At the RPBE level, Si dangling-bond defect of the Si_2O≡Si type near the interface of Al2O3 on Si(001) (0.6 Å into the Si from interface 1, the upper (001) face of Si against Al2O3, total charge 0, reaction: Si• + NH3 → Si-NH2 + H) (remark: one path at one site in one model; the bonds that change differ from those named; the released atom ends up bonded, not free; not checked against measurements) shows an energy of the transition state relative to the neutral dangling bond alone and NH3 in the gas of 1.19 eV and an energy of the final state relative to the neutral dangling bond alone and NH3 in the gas of 1.08 eV.
According to r2SCAN, an O vacancy holding one H (charge +1) in a-InGaZnO4 (remark: not checked against measurements; a learned potential made the glass; without the cell's charged background, about 0.2 eV higher per unit of positive charge; with the core hole its sign may differ; some sites aren't minima in HSE06; some sites include a lasting rearrangement of the glass) has an initial-state O 1s binding-energy shift (averaged over the O within 4 Å of the defect, relative to the same atoms without it, mean over 48 sites) of 0.11 eV, an initial-state O 1s binding-energy shift (averaged over the O within 4 Å of the defect, relative to the same atoms without it, lowest of 48 sites) of -0.05 eV and an initial-state O 1s binding-energy shift (averaged over the O within 4 Å of the defect, relative to the same atoms without it, highest of 48 sites) of 0.26 eV.
According to LDA, perovskite SrTiO3 with 2 Y for Ti and 1 O vacancy in 4 formula units (lowest arrangement found, stress-free, space group Pm, pseudocubic axes a ≤ b ≤ c) (remark: not checked against measurements) has a lattice constant a of 4.002 Å, a lattice constant b of 4.011 Å, a lattice constant c of 4.176 Å, a volume per formula unit of 67.04 Å³, a mean bond angle at the anions that join octahedra of 152.7 degrees and a largest deviation of a cell angle from 90° of 0.2 degrees.
According to optB88-vdW//rev-vdW-DF2, the reaction Ir(MeCp)(chd)* + O* → Ir(chd)* + cyclo[C(CH3)(O)CHCHCHCH]* on Ir(211) (chd: 1,3-cyclohexadiene) (remark: this method puts whole depositions too far uphill) has a reaction energy (each species adsorbed separately) of -0.51 eV.
At the rev-vdW-DF2 level, a single antimony solute atom on a substitutional site 4.1 Å below the (111) surface of copper (remark: this method missed its lab check on pure metals) shows a substitution energy (Sb taken from gaseous SbH3 minus 3/2 H2, Cu returned to solid Cu) of -0.73 eV.
According to RPBE ΔSCF on r2SCAN+rVV10 geometries, an O atom (in O4Ru; bonded to Ru, and to 3 Mo of the surface; one of 2 alike) of reacted RuO4 (split into O3Ru (on Mo) and O (on Mo)) on (110) surface of molybdenum with a 2×1 superstructure of oxygen in threefold hollows at half-monolayer coverage (coverage 0.89 per nm²) (remark: its lab check passed, but had no case like this; other products may be lower) has a core-level O 1s binding energy (from the Fermi level, calibrated to one measured line) of 530.24 eV.
At the r2SCAN level, YNi2Si2 in I4/mmm (remark: not checked against measurements) shows a product ρλ of resistivity and mean free path (constant mean free path, along a) of 11.7 ×10⁻¹⁶ Ω m², a product ρλ of resistivity and mean free path (constant mean free path, along c) of 8.40 ×10⁻¹⁶ Ω m² and a product ρλ of resistivity and mean free path (constant mean free path, averaged over directions) of 10.3 ×10⁻¹⁶ Ω m².
According to PBEsol (partly with r2SCAN force constants) + T-matrix and Boltzmann transport, F in an interstitial position in diamond (carbon) (charge +1, no free-carrier scattering, 1e20 defects/cm³) (remark: the same calculation in r2SCAN missed its lab check on dopants that give free carriers; from a small supercell, whose images affect the defect strongly; rough, as an atom is too loosely held to be harmonic) has a lattice thermal conductivity at 200 K of 1800 W/(m K), a lattice thermal conductivity at 400 K of 707 W/(m K) and a lattice thermal conductivity at 600 K of 537 W/(m K).
According to scalar-relativistic r2SCAN, the krypton–lanthanum neutral-atom pair in isolation (lowest electronic state found, classical scattering by the repulsive part of the potential, La striking Kr at rest, by laboratory energy) (remark: not checked against measurements) has a nuclear stopping cross section (at 266 eV) of 727 eV Å², a nuclear stopping cross section (at 797 eV) of 1310 eV Å², a nuclear stopping cross section (at 2658 eV) of 2310 eV Å² and a nuclear stopping cross section (at 7973 eV) of 3670 eV Å².
According to optB88-vdW//r2SCAN+rVV10, the reaction butanal → C4H7O* + H* (by C-H scission) on clean C54-TiSi2(001) (1.57 nm² cell) (remark: r2SCAN+rVV10 missed its lab check on barriers; other bonds change too; the adsorbed molecule has a nearly broken bond; the slab has a lower form) has an activation barrier (from the adsorbed state) of 0.79 eV.
At the PBEsol ΔSCF on r2SCAN+rVV10 geometries level, a Si atom (bonded to 2 H and 2 Cl, and to N of the surface) of intact adsorbed SiH2Cl2 on Si(100)-(2×1) with one NH2 and one H coadsorbed on each dimer in a non-alternating arrangement along the row (coverage 0.85 per nm²) (remark: its lab check passed, but had no case like this; at best metastable, as a reacted form is lower) shows a core-level Si 2p3/2 binding energy (from the vacuum level of the adsorbate-free surface, calibrated to one measured line) of 105.83 eV and a core-level Si 2p3/2 binding-energy shift (relative to the substrate's own line) of 2.44 eV.
According to B2GP-PLYP-D3(BJ)//ωB97X-D3(BJ), the reaction SiHI2(g) → SiHI(g) + I(g) (remark: not checked against measurements) has a bond dissociation energy at 0 K of 1.97 eV.
According to PBEsol, the Ni adatom on Ni/Si-terminated fluorite NiSi2(110) (ideal cut) (remark: the same calculation in r2SCAN missed its lab check on pure metals' adatoms; which defect holds an off-stoichiometry is unsure; a lower path may exist; this ideal face wouldn't be stable in equilibrium) has an activation energy of diffusion, formation plus migration (across [-110], stoichiometric crystal at 300 °C) of 2.59 eV.
At the r2SCAN+rVV10 level, a surface W atom (bonded to 10 W, and to O of the adsorbate; level with the adsorbate-free surface's top heavy atom; one of 3 alike) beside the adsorbed product of the step MoO2Cl2 → MoOCl2* + O* on bare W(110) (coverage 0.88 per nm²) (remark: the product may have lower forms) shows a shortest bond length W-W of 2.68 Å, a longest bond length W-W of 3.17 Å and a bond length W-O (to the adsorbate) of 2.05 Å.
According to transition-state theory on HSE06-D3(BJ)//r2SCAN+rVV10 with a CCSD(T) cluster correction, the etch step (*O)SiF3 + HCl(g) → *OH + SiClF3(g) (HCl breaking the last Si-O back bond) on α-cristobalite SiO2(101) with 4.9 single silanols per nm² (1.63 nm² cell) (remark: r2SCAN+rVV10 missed its lab check on barriers) has a log10 of the rate of crossing the barrier in s⁻¹ (from the gas at 1 Torr, per free site, 25 °C) of -16.4, a log10 of the rate of crossing the barrier in s⁻¹ (from the gas at 1 Torr, per free site, 250 °C) of -8.5, a log10 of the rate of crossing the barrier in s⁻¹ (from the gas at 1 Torr, per free site, 600 °C) of -4.2, a log10 of the rate constant of crossing the barrier in s⁻¹ (from the adsorbed state, 25 °C) of -12.7, a log10 of the rate constant of crossing the barrier in s⁻¹ (from the adsorbed state, 250 °C) of -2.2 and a log10 of the rate constant of crossing the barrier in s⁻¹ (from the adsorbed state, 600 °C) of 3.3.
At the CCSD(T)//ωB97X-D3(BJ) level, the gas-phase dissociative ionization e⁻ + AuMe(C2H4) → AuMe⁺ + C2H4 + 2 e⁻ (remark: not checked against measurements) shows a thermochemical threshold energy at 0 K of 10.62 eV.
According to HSE06 on r2SCAN geometries, an O atom (bonded to 1 In and 2 Ga; 3.91 Å from the defect) at interstitial H (charge -1; as H on metal; nearest metals Ga at 1.5 Å, Ga at 2.2 Å, Ga at 2.8 Å, Ga at 3.1 Å and Ga at 3.7 Å) in amorphous indium gallium oxide with an atomic In:Ga ratio of 1:2 (remark: such values missed their lab check; a learned potential made the glass; usually not the lowest form at this charge; includes a lasting rearrangement of the glass) has a quadrupole coupling C_Q of ¹⁷O of 4.84 MHz.
According to transition-state theory on rev-vdW-DF2//r2SCAN+rVV10, the reaction O-H* + GeCl4 → O-GeCl3* + HCl on amorphous Al2O3 surface bearing 7.2 OH groups per nm² (1.11 nm² cell, gas at 10 Pa) (remark: this method missed its lab check on sticking probabilities; one patch of a glass that a learned potential made; the slab has a lower form) has a log10 of the reverse rate constant in s⁻¹ (250 °C) of 9.2 and a log10 of the reaction probability per collision (250 °C) of -0.5.
According to transition-state theory on rev-vdW-DF2//r2SCAN+rVV10, the reaction RuO4 → RuO4* (in which the surface's Si-N bond parts) at a full inhibitor layer of hexafluoroacetylacetone (enol) (bound by Hhfac + NH2* → C5HO2F6* + NH3; 1.7 per nm²), less one molecule per cell, on a-Si3N4 with an areal density of 4.3 per nm² for NH2 and 4.3 per nm² for NH (1.16 nm² cell, gas at 10 Pa) (remark: not checked against measurements; a structure isn't fully relaxed; from a constrained structure, not a true saddle; its edge-sharing tetrahedra may be unusually reactive; one patch of a glass that a learned potential made; the slab has a lower form; with estimated vibrations) has a log10 of the rate constant of the reaction from the adsorbed state in s⁻¹ (250 °C) of -20.0.
At the r2SCAN+rVV10 level, thiophene adsorbed on a free monolayer of MoS2 (coverage 0.72 per nm², intact) shows a shortest nonbonded distance from adsorbate S to surface S of 3.50 Å.
According to r2SCAN-D4//ωB97X-D3(BJ), the gas-phase ion-pair formation e⁻ + SiMe(NC4H8) → SiMe⁻ + NC4H8⁺ (rearranged) + e⁻ (ligand: pyrrolidino) (remark: not checked against measurements) has a thermochemical threshold energy at 0 K of 8.14 eV.
According to r2SCAN, Ca vacancy in CaSi2 in R-3m has a relaxation volume (96-site supercell) of -2.1 Å³.
At the optB88-vdW//rev-vdW-DF2 level, the reaction Ru(cyclo[C(CH2)CHCHCHCH])(MeCp)* → Ru(MeCp)* + cyclo[C(CH2)CHCHCHCH]* on Ru(0001) (remark: this method puts whole depositions too far uphill) shows a reaction energy (each species adsorbed separately) of -0.96 eV.
According to PBE0-D3(BJ)//ωB97X-D3(BJ), gas-phase negative ion formation via e⁻ + IrO2H2 → IrO2H + H⁻ (remark: not checked against measurements) has a thermochemical threshold energy at 0 K of 1.31 eV.